First-principles data

Compound	Space group	Case	Theory	Remark	Result
(2×2)-O/Ru(0001), 0.25 ML in hcp hollow sites	-	band of the antisymmetric Ru-O stretch of O bonded to Hf and three Ru (2 modes per cell) at the reacting site after the step Hf(NMe2)4 → Hf(NMe2)3* + NMe2*, 1.0 nm² per periodic cell	rev-vdW-DF2	not checked against measurements; the product may have lower forms	infrared intensity (per cell, field normal to the surface) 0.8 km/mol
the aqueous cleavage of the Sn-O bond of Sn(OH)F2-OSn(OH)3 (a cluster model of SnO2) by HF	-	3 further explicit waters, etchant at 1 mol/L, a path on which the metal first binds the new group	ωB97M-V/SMD//B3LYP-D4	this method missed its lab check; includes the metal's uptake of water; the metal may hold too few waters; forms with a further bridge, which can be much lower, were left out	Gibbs energy of the reactant complex relative to the separated reactants (25 °C) -116.5 kJ/mol; Gibbs energy of the first transition state relative to the separated reactants (Sn-F forms, 25 °C) -77.4 kJ/mol; Gibbs energy of the intermediate relative to the separated reactants (with the bond whole and a new group other than water on the metal, 25 °C) -164.3 kJ/mol; Gibbs energy of the second transition state relative to the separated reactants (Sn-O breaks, 25 °C) -100.9 kJ/mol; Gibbs energy of the product complex relative to the separated reactants (25 °C) -132.2 kJ/mol
clean hexagonal La2O3(0001)	-	ordered monolayer of the carboxylic acid C13H26O2 (R-COOH → RCOO* + H*, R = dodecyl, H* on a surface anion)	optB88-vdW on rev-vdW-DF2 geometries	this kind of calculation missed its lab check; at one density or more, includes a rearrangement of the surface	packing density with the lowest energy per molecule (out of 2.99, 3.74 and 4.99) 3.74 molecules/nm²
vitreous HfSiO4	-	reaction Si-O + CH3OH → Si-OCH3 + H-O of one molecule with one Si-O bond, single representative site, bond length 1.63 Å, bond angle 137° at the leaving O, nearest neighbors 4 O for the attacked Si and 1 Si and 1 Hf for the leaving O	r2SCAN on r2SCAN+rVV10 geometries	the same calculation in r2SCAN+rVV10 missed its lab check on reaction energies; a learned potential made the glass; other bonds change too; the search is unsure in glasses with a metal; the attacked bond doesn't fully break	reaction energy (from the free gas and the empty glass, negative if favourable) 1.25 eV
MgO	Fm-3m	N on O's site next to a vacancy of O, charge 0, spin 1/2, about C2v symmetry, nucleus: Mg with 5 O at 2.02 to 2.09 Å, with the most spin, mean of 2 alike	PBEsol on HSE06 geometries	-	quadrupole coupling eQVzz/h of ²⁵Mg 5.40 MHz; net spin on the atom (in its Voronoi cell) 0.133 electrons
SrZrO3 perovskite with 2 Nd on Sr sites and 1 strontium vacancy per 8 f.u.	-	configuration: lowest-energy found, stress: none, space group: Pm, axes: pseudocubic (a ≤ b ≤ c)	r2SCAN+rVV10	not checked against measurements; includes local shifts around the defects	mean polar displacement of Zr along a 0.028 Å; mean polar displacement of Zr along b 0.000 Å; mean polar displacement of Zr along c 0.033 Å; ionic polarization from formal charges 9.9 μC/cm²
Al(C2H5)2Cl* on Al-terminated Ni2Al3(10-11)	-	-	detailed balance with unit sticking on optB88-vdW//rev-vdW-DF2	the same calculation in rev-vdW-DF2 missed its lab check on binding energies	log10 of the desorption rate constant in s⁻¹ (200 °C) -3.1; log10 of the desorption rate constant in s⁻¹ (300 °C) 0.4; log10 of the desorption rate constant in s⁻¹ (400 °C) 2.8
amorphous Ga-Zn mixed oxide with a molar Ga-to-Zn ratio of 1:2	-	Ga atom (bonded to 4 O; 2.44 Å from the defect) at an O vacancy with one H 2.1 Å away (charge +1; as H on metal; the missing O was bonded to 3 Ga; the metals nearest to the vacant site are Ga at 1.9 Å, Ga at 2.2 Å, Ga at 2.4 Å, Zn at 2.6 Å and Zn at 2.7 Å)	HSE06 on r2SCAN geometries	such values missed their lab check; a learned potential made the glass; the sign means little, as η is near 1	quadrupole coupling C_Q of ⁷¹Ga 28.5 MHz
otherwise clean Si(001)-2×1	-	reaction SiHCl2* → SiCl2* + H* (decomposition of an adsorbed fragment; the group's H moves to a surface Si atom that is three or more bonds from its site, and its Si atom bonds to a surface Si atom that is two bonds from its site) at the two atoms of one dimer (Si-SiHCl2 and Si-H), 2.36 nm² cell	transition-state theory on r2SCAN+rVV10	this method missed its lab check on barriers; a lower path may exist; the reference surface relaxed to a lower form	log10 of the rate constant of crossing the barrier in s⁻¹ (400 °C) 1.9; log10 of the rate constant of crossing the barrier in s⁻¹ (600 °C) 4.3; log10 of the rate constant of crossing the barrier in s⁻¹ (800 °C) 5.9; log10 of the rate constant of crossing the barrier in s⁻¹ (1000 °C) 6.9
β-Ga2O3	-	hafnium-oxygen pair (Hf(Ga)–O(i)), charge 0, spin 1/2, on the Ga site with 6 O at a mean 2.00 Å, about C1 symmetry, nucleus: Ga with 4 O at 1.83 to 1.89 Å, 2.37 Å from the atom with the most spin	PBEsol on HSE06 geometries	this charge is never the stable one; the isotropic part lacks core polarization	isotropic ⁶⁹Ga hyperfine coupling a -31.7 MHz; axial ⁶⁹Ga hyperfine coupling b (A∥ = a + 2b) -0.55 MHz
In on Al's site near the interface of amorphous Al2O3 on bixbyite In2O3(001)	-	5.7 Å into the amorphous Al2O3 from interface 1, at a site bonded to 6 O	HISS	one site in one model; shallow levels aren't counted	stable charge across the gap of bixbyite In2O3 0.00 e
NiGe	Pnma	MnP-type structure, axes b < a < c, in shear on (101) along [010], other stresses relaxed	RPBE	-	true shear stress (at 1.4% shear strain) 1.13 GPa; true shear stress (at 3.5% shear strain) 2.78 GPa; true shear stress (at 7% shear strain) 5.12 GPa; true shear stress (at 8.8% shear strain) 5.93 GPa; true shear stress (at 10.5% shear strain) 6.46 GPa; true shear stress (at 11.9% shear strain) 6.32 GPa
α-cristobalite SiO2(101) with a single-silanol density of 4.9 nm⁻²	-	band of the O-H stretch of weakly hydrogen-bonded OH bonded to Si (the higher in wavenumber of 2 such; 2 modes per cell) at the reacting site before the step O-H* + InMe3 → O-InMe2* + CH4, 1.6 nm² per periodic cell	r2SCAN+rVV10	such values missed their lab check in r2SCAN+rVV10; rough for a hydrogen-bonded group	anharmonic wavenumber (Morse estimate) 3582 cm-1
amorphous InGaZnO4 with a low mass density of 5.53 g cm⁻³	-	O atom (bonded to 2 In and 1 Zn; 2.82 Å from the defect) at an O vacancy with one H 2.6 Å away (charge -1; as H on metal; the missing O was bonded to 2 In and 1 Zn; the metals nearest to the vacant site are In at 1.5 Å, In at 1.9 Å, Zn at 3.3 Å, Zn at 3.4 Å and Zn at 3.5 Å)	LAK on r2SCAN geometries	such values missed their lab check; a learned potential made the glass; the structure isn't a minimum in HSE06; metals trap two of the electrons, and in HSE06 such forms are almost never as stable as charge +1	quadrupole coupling C_Q of ¹⁷O 2.94 MHz
(111) surface of iridium with 25% of its fcc hollows occupied by oxygen in a 2×2 superstructure	-	surface Ir atom (bonded to 9 Ir, and to C of the adsorbate; 1.2 Å below the adsorbate-free surface's top heavy atom) beside intact adsorbed (1,5-cyclooctadiene)(ethylcyclopentadienyl)iridium, θ = 0.98 nm⁻²	r2SCAN ΔSCF on r2SCAN+rVV10 geometries	its lab check passed, but had no case like this	core-level Ir 4f7/2 binding energy (from the Fermi level, calibrated to one measured line) 60.46 eV; core-level Ir 4f7/2 binding-energy shift (relative to the substrate's own line) -0.35 eV; initial-state part of the Ir 4f7/2 shift (relative to the substrate's own line) -0.50 eV; final-state (screening) part of the Ir 4f7/2 shift (relative to the substrate's own line) 0.15 eV
wurtzite-type GaN(0001) capacitor with V-terminated VN(111) electrodes at zero bias	-	8 cation planes thick, rock-salt VN strained to fit the film, single domain, at the interface that the polarization points away from	r2SCAN+rVV10	not checked against measurements; an interface reacted	areal density of contacts from the film's N to the electrode's V 34.2 per nm²; shortest length of contacts from the film's N to the electrode's V 1.94 Å; mean length of contacts from the film's N to the electrode's V 2.08 Å; areal density of contacts from the film's Ga to the electrode's V 27.7 per nm²; shortest length of contacts from the film's Ga to the electrode's V 2.44 Å; mean length of contacts from the film's Ga to the electrode's V 2.77 Å